DFT results

cubic CsSnBr3 (Pm-3m), -0.5% biaxial strain in the (110) plane | DFT-LDA | V/N: 37.1 Å^3/atom
Sr2RuNbO6 (I4/m), +1.5% biaxial strain in the (001) plane | DFT (PBEsol) | V/N: 12.6 Å^3/atom